DFT results

Crystal	Space group	Theory	Mean electron effective mass [m_e]
Bi4As2S3	#164	r²SCAN, over all directions	0.14
Cd2Ge2AsP3	#5	r²SCAN, without spin-orbit coupling, over all directions	0.09